Task: estimate the PBE result for a (100) slab of WMoGe2Si2 (thickness ≈ 8 Å, indices referred to the ordered cell, Hf substituted for the outermost Ge).
Answer: work function φ 3.18 eV

Task: estimate the PBEsol result for the (100) surface of SrFePdGe2 (I-4m2) (8.5 Å film).
Answer: total magnetic moment per atom 0.37 Bohr magnetons per atom

Q: What does PBEsol give for the (010) facet of InTe (C2/m, No. 12) (d_slab = 6.7 Å)?
A: The ionization potential (IP) is 4.82 eV.

Task: estimate the PBE+D3(BJ) result for ordered MoS1.5Se0.5 (Cm, No. 8).
Answer: average spacing between adjacent layers 6.134 angstrom

Q: What does LDA give for ZnInGaTe4 (I-4, No. 82) (remark: doubtful)?
A: The electron effective mass m* is 0.40 m_e.

Q: What does PET-OMAD-S (machine-learned potential) give for the (11-20) facet of Nb4C2PS (P-6m2, No. 187) (d_slab = 5.0 Å)?
A: The surface energy σ is 2.28 J m⁻².

Q: What does PET-MAD-S 1.6 (machine-learned potential) give for ZrSiC2 (Cm, No. 8)?
A: The volume is 12.9 Å³ per atom.

Q: What does B3LYP give for a Sr_{K} center in ordered Rb0.5K0.5Cl (P4/mmm, No. 123) (substitution level 1/8)?
A: The calculated width of the largest electronic gap close to EF is 5.968 eV, the calculated E_gap (HOMO-LUMO) is 0.000 eV, the total magnetization of the cell is 1 Bohr magnetons and the maximum spin magnetic moment on a single atom is 0.014 Bohr magnetons.

Task: estimate the rev-vdW-DF2 result for TiMoTe4 (C2/m, No. 12).
Answer: volume 25.9 Å³ per atom

Task: estimate the PBEsol result for the (11-20) facet of ordered Cd0.8Hg0.2S (R3m, No. 160) (d_slab = 6.2 Å).
Answer: surface energy σ 0.42 J m⁻²

Q: What does GFN1-xTB (tight binding) give for In2AlGaN4 (Pm, No. 6)?
A: The maximum zone-centre phonon frequency ω_max of the modelled cell is 495.8 cm-1.

Task: estimate the PBE result for a Si_{Ga} center in beta-GaN (substitution level 1/16).
Answer: energy of substitution -0.10 eV

Q: What does PBE+D3(BJ) give for the (110) facet of rock-salt LiCl (Fm-3m, No. 225) (d_slab = 3.6 Å)?
A: The electron affinity χ is 1.80 eV.

Q: What does MACE-MPA-0 (machine-learned potential) give for GaIn2P2As (Cm, No. 8)?
A: The volume is 25.6 Å³ per atom.

Task: estimate the HSE06@PBE result for NaKCl2 (Cmcm).
Answer: calculated E_gap 4.69 eV

Q: What does PBE give for ordered GaAs0.75P0.25 (P-43m, No. 215)?
A: The a is 5.686 angstrom, the ρ_calc is 4.830 g/cc, the avg. NN distance rNN is 2.439 angstrom and the average distance between As and its 4 nearest neighbours is 2.478 angstrom.

Task: estimate the PBE+D3(BJ) result for a 2D slab of ordered W0.5Mo0.5Te2 (Cm, No. 8) (3-layer stack) (remark: doubtful).
Answer: ionization potential (IP) 4.69 eV

Task: estimate the r2SCAN result for YScAl4N6 (Cm, No. 8).
Answer: ρ_calc 4.479 g/cc, avg. NN distance rNN 2.047 angstrom, a 15.67 angstrom, lattice constant b 3.014 angstrom, cell parameter along the c axis 5.405 angstrom and conventional-cell β 108.8 deg

Task: estimate the RPBE result for the (001) facet of ordered Ge0.4Si0.6 (C2/m, No. 12) (hydrogen-terminated film, 10.6 Å thick) (remark: doubtful: it includes the strain energy of another functional's geometry).
Answer: surface energy referenced to the bulk and molecular H2 0.397 J m⁻²

Task: estimate the rev-vdW-DF2 result for a neutral Vac_{Al} center in AlB3N4 (Pm, No. 6) (32-atom host supercell) (remark: doubtful: the moment doesn't fit the electron count, so bands are partly filled on this k-mesh).
Answer: total magnetization of the cell 0.742 Bohr magnetons and maximum spin magnetic moment on a single atom 0.077 Bohr magnetons

Q: What does PBE give for Cd substituting for In in In2S3 (R-3c) (1 in 12)?
A: The a is 6.649 angstrom, the cell parameter along the c axis is 17.90 angstrom, the average of the 6 shortest interatomic distances from the doping site is 2.700 angstrom and the relative change in mean atomic volume is 0.207 %.

Task: estimate the PBE result for an Ag_{Au} center in C15 NaAu2 (substitution level 1/16).
Answer: a 7.940 angstrom, average of the 6 shortest interatomic distances from the doping site 2.801 angstrom and relative change in mean atomic volume 0.138 %

Q: What does HSE06 give for the (001) facet of rock-salt CaS (Fm-3m, No. 225) (d_slab = 5.6 Å)?
A: The electron affinity χ is 1.74 eV.

Task: estimate the PBE result for HgMg3S2Se2 (P1, No. 1).
Answer: volume 25.8 Å³ per atom